Formula; Space group; Functional; Formation energy [eV/atom]
BaTeSe2; P4mm; PET-OMat-S (machine-learned potential); -1.04